{"formula": "α-cristobalite SiO₂ (101) slab, NH₂ coverage 4.9 nm⁻²", "case": "etch step (*O)3Si(NH2) + HF(g) → (*O)3SiF + NH3(g) (HF replacing NH2, with a neighbouring group of the surface as the proton's relay), 1.63 nm² cell", "xc": "rev-vdW-DF2//r2SCAN+rVV10", "remark": "r2SCAN+rVV10 missed its lab check on barriers; the surface is metastable, as it has a lower form", "activation barrier (from the adsorbed state) [eV]": 1.10, "transition-state energy (relative to the separated reactants) [eV]": 0.45, "reverse barrier (from the adsorbed products) [eV]": 1.47}